Computed values

Formula; System; Method; Remark; Desorption energy (E_des) of the etch product [eV]
bare α-Al2O3(0001); reaction Al(dmae)3* + 3 H* (on O) → Al vacancy holding 3 H + Al(dmae)3(g) (dmae = 2-dimethylaminoethoxide) at a top Al atom (originally bonded to 3 O), 1.37 nm² cell; RPBE//r2SCAN+rVV10; "not checked against measurements; a state may be metastable; crowded by its periodic images"; 2.49
fluorinated m-HfO2(-111) with 18.3 F/nm²; reaction Hf(NH3)* + 4 F* → Hf vacancy + HfF4(NH3)(g) at a top Hf atom (originally bonded to already come out onto the surface, 6.3 Å from its site, and has 6 F), rebuilt surface geometry, in-plane cell area 1.31 nm²; RPBE//r2SCAN+rVV10; "not checked against measurements; the surface has many rebuilt forms, and lower ones may exist; the surface is metastable, as it has a lower form"; 0.35
α-AlF3(01-12) plus one AlF3 unit; reaction AlH* + 2 F* → AlHF2(g) at the added Al atom (originally bonded to 5 F), 1.92 nm² surface cell; r2SCAN+rVV10; not checked against measurements; 3.38
In2O3(111) (bixbyite, Ia-3, fluorinated surface, 3.4 F/nm²); reaction In(hfac)* + 2 F* → In vacancy + InF2(hfac)(g) at a top In atom (originally bonded to 3 O and 3 F), 1.78 nm² surface cell; rev-vdW-DF2//r2SCAN+rVV10; "not checked against measurements; a state may be metastable"; 4.63
NiCl2 (10-14) surface; reaction Ni(PEt3)2* + 2 Cl* → Ni vacancy + NiCl2(PEt3)2(g) at a top Ni atom (originally bonded to 5 Cl), 1.44 nm² surface cell; HSE06-D3(BJ)//r2SCAN+rVV10; "not checked against measurements; another spin state is close in energy"; 2.05
β-ZrF4(-111) slab; reaction Zr(acac)4* → Zr vacancy + Zr(acac)4(g) at a top Zr atom (originally bonded to 6 F), 1.80 nm² surface cell; HSE06-D3(BJ)//r2SCAN+rVV10; "not checked against measurements; a state may be metastable"; 2.46
β-ZrF4(100) slab; reaction Zr(hfac)4* → Zr vacancy + Zr(hfac)4(g) at a top Zr atom (originally bonded to 6 F), 1.54 nm² surface cell; r2SCAN+rVV10; "not checked against measurements; a state may be metastable; crowded by its periodic images"; 2.06